1. reaction Mo(PhEt)2* → Mo(cyclo[C(CHCH3)CHCHCHCHCH])(PhEt)* + H* on Mo(110) precovered with 4.6 NH per nm², 1.75 nm² cell, PhEt: ethylbenzene: RPBE//rev-vdW-DF2 (remark: the reactant is unbound in this method, so this means little) activation barrier from the adsorbed reactant 0.12 eV
2. dissociation of adsorbed PO into adsorbed O and P on Ru(10-15): rev-vdW-DF2 (remark: this method missed its lab check) activation barrier from the adsorbed reactant 0.49 eV